r2SCAN run on H-decorated V_O near the interface between the (100) face of orthorhombic HfO2 and amorphous SiO2, 0.3 Å into the orthorhombic HfO2 from interface 1 (remark: one site in one model; includes a wider rearrangement of the stack; not checked against measurements) finished: binding energy (positive if bound) relative to interstitial H 6.4 Å into the amorphous SiO2 (Fermi level at the CBM of orthorhombic HfO2) = 0.60 eV